Computed values

With HSE06 ΔSCF on r²SCAN+rVV10 geometries, we obtain for a surface N atom (bonded to H and Si, and to Al of the adsorbate; 0.1 Å below the adsorbate-free surface's top heavy atom) beside the adsorbed product of the step N-H* + AlMe2(OiPr) → N-AlMe(OiPr)* + CH4 on α-cristobalite SiO2(101) with 4.9 NH2 per nm² (coverage 0.61 per nm²) (remark: its lab check passed, but had no case like this; one of several forms of this termination; the surface is metastable, as it has a lower form; the product may have lower forms) a binding energy Eb of the nitrogen 1s level with respect to the vacuum level of the surface without adsorbates (calibrated to one measured line) of 401.59 eV.
With DFT-PBEsol, we obtain for the band of the Hf-O stretch of OH bonded to Hf (mixed with the torsion of OH bonded to Hf; one mode per cell) at the reacting site before the step O-H* + AlMe3 → O-AlMe2* + CH4 on hydroxylated monoclinic HfO2(-111), with 2.3 terminal OH and 2.3 bridging OH per nm² (1.3 nm² cell) (remark: not checked against measurements) an IR intensity per cell with the field normal to the surface of 29 km/mol.